Simulation summary

formula & symmetry & case & theory & remark & result \\
\hline
Ba$_{2}$Sr(BO$_{3}$)$_{2}$ & No. 12 & CB electrons & r2SCAN+SOC & - & 300 K Seebeck coefficient when doped to 1e+18 carriers per cubic centimeter -445 uV/K; 300 K Seebeck coefficient when doped to 1e+19 carriers per cubic centimeter -252 uV/K; 300 K Seebeck coefficient when doped to 1e+20 carriers per cubic centimeter -92 uV/K; 300 K Seebeck coefficient when doped to 1e+21 carriers per cubic centimeter -23 uV/K \\
ordered Mg$_{0.8}$Cd$_{0.2}$Se & No. 156 & p-type carriers & r2SCAN+SOC & - & 300 K Seebeck coefficient when doped to 1e+18 carriers per cubic centimeter 387 uV/K; 300 K Seebeck coefficient when doped to 1e+19 carriers per cubic centimeter 194 uV/K; 300 K Seebeck coefficient when doped to 1e+20 carriers per cubic centimeter 82 uV/K; 300 K Seebeck coefficient when doped to 1e+21 carriers per cubic centimeter 27 uV/K \\
SrPdTeO$_{6}$ & No. 149 & CB electrons & HSE06+SOC & - & 300 K Seebeck coefficient when doped to 1e+18 carriers per cubic centimeter -682 uV/K; 300 K Seebeck coefficient when doped to 1e+19 carriers per cubic centimeter -484 uV/K; 300 K Seebeck coefficient when doped to 1e+20 carriers per cubic centimeter -290 uV/K; 300 K Seebeck coefficient when doped to 1e+21 carriers per cubic centimeter -124 uV/K \\
MgZnS2 & R3m & electrons & HSE06+SOC & - & 300 K Seebeck coefficient when doped to 1e+18 carriers per cubic centimeter -303 uV/K; 300 K Seebeck coefficient when doped to 1e+19 carriers per cubic centimeter -128 uV/K; 300 K Seebeck coefficient when doped to 1e+20 carriers per cubic centimeter -34 uV/K \\
Ge2OF5 & C2/m & electrons & r2SCAN+SOC & - & 300 K Seebeck coefficient when doped to 1e+18 carriers per cubic centimeter -424 uV/K; 300 K Seebeck coefficient when doped to 1e+19 carriers per cubic centimeter -232 uV/K; 300 K Seebeck coefficient when doped to 1e+20 carriers per cubic centimeter -79 uV/K \\
barium tetragermanate-type BaSi$_{4}$O$_{9}$ & No. 150 & CB electrons & r2SCAN+SOC & - & 300 K Seebeck coefficient when doped to 1e+18 carriers per cubic centimeter -447 uV/K; 300 K Seebeck coefficient when doped to 1e+19 carriers per cubic centimeter -254 uV/K; 300 K Seebeck coefficient when doped to 1e+20 carriers per cubic centimeter -97 uV/K; 300 K Seebeck coefficient when doped to 1e+21 carriers per cubic centimeter -40 uV/K \\
K2HfF6 & C2/c & holes & HSE06+SOC & The holes are so heavy that they may hop rather than move in bands, which the calculation assumes & 300 K Seebeck coefficient when doped to 1e+18 carriers per cubic centimeter 797 uV/K; 300 K Seebeck coefficient when doped to 1e+19 carriers per cubic centimeter 598 uV/K; 300 K Seebeck coefficient when doped to 1e+20 carriers per cubic centimeter 400 uV/K; 300 K Seebeck coefficient when doped to 1e+21 carriers per cubic centimeter 200 uV/K \\
calcium-intercalated graphite (CaC$_{6}$) & - & p-type carriers & HSE06+SOC & - & 300 K Seebeck coefficient when doped to 1e+18 carriers per cubic centimeter -2 uV/K; 300 K Seebeck coefficient when doped to 1e+19 carriers per cubic centimeter -2 uV/K; 300 K Seebeck coefficient when doped to 1e+20 carriers per cubic centimeter -2 uV/K; 300 K Seebeck coefficient when doped to 1e+21 carriers per cubic centimeter -2 uV/K \\